DFT results

Q: What does rVV10 give for Ca2 Hf1 Sb4 V1 [P2/m] (in the unit cell of Ca2HfZrSb4)?
A: The density of states N(E) averaged over approximately E_F ± 0.2 eV is 0.600 states/eV per atom, the spin polarization near E_F is 60.43 % and the max. atomic spin moment m_s is 1.785 Bohr magnetons.

Q: What does mBEEF give for Ni2 W1 [Cmcm]?
A: The density of states N(E) averaged over approximately E_F ± 0.2 eV is 0.422 states/eV per atom.

Task: estimate the SCAN+rVV10 result for Ca1 Fe2 Si2 [I4/mmm] (under uniaxial strain of -1% in the [100] direction).
Answer: density of states N(E) averaged over approximately E_F ± 0.2 eV 0.410 states/eV per atom, spin polarization near E_F 48.32 %, max. atomic spin moment m_s 2.149 Bohr magnetons, strain energy per atom 0.413 meV/atom and uniaxial stress σ (positive in tension) -1.067 GPa

Task: estimate the DFT (PBEsol) result for WC-type zirconium monotelluride.
Answer: density of states N(E) averaged over approximately E_F ± 0.2 eV 0.144 states/eV per atom and average v_F 2.691 10⁵ m/s

Task: estimate the PBEsol+SOC result for Lu1 Ru1 Sn1 [P4/nmm] (in the unit cell of LaRuSn).
Answer: density of states N(E) averaged over approximately E_F ± 0.2 eV 0.751 states/eV per atom

Task: estimate the r2SCAN meta-GGA result for As1 B1 Ga3 N3 [P3m1].
Answer: density of states N(E) averaged over approximately E_F ± 0.2 eV 0.110 states/eV per atom

Task: estimate the HSE06 hybrid DFT result for C1 Hf1 In1 Ti2 [P4/mmm].
Answer: density of states N(E) averaged over approximately E_F ± 0.2 eV 0.504 states/eV per atom, shear modulus (VRH average) 99.88 GPa, Hill Young's modulus E_H 248.0 GPa, stiffness matrix element C11 306.6 GPa, stiffness matrix element C12 95.52 GPa and stiffness matrix element C13 73.38 GPa

Task: estimate the DFT (PBEsol) result for ordered Hf0.25Ti0.75C [Cmmm].
Answer: density of states N(E) averaged over approximately E_F ± 0.2 eV 0.149 states/eV per atom, shear modulus (VRH average) 185.6 GPa, Hill Young's modulus E_H 449.6 GPa, Poisson's ratio from the Hill-averaged bulk and shear moduli 0.211, v_L (polycrystal) 8.325 km s⁻¹ and v_t (polycrystal) 5.038 km s⁻¹